{"formula": "Ce3As2N2", "sg": "#12", "xc": "r2SCAN meta-GGA", "crystal density [g/cm³]": 6.80, "signed distance to the hull of all other phases (positive above) [meV per atom]": 19, "cohesive energy [eV atom⁻¹]": 5.47}